Computed values

half-Heusler HfCoBi [F-43m] by DFT (PBEsol) → E<sub>f</sub> -0.41 eV per atom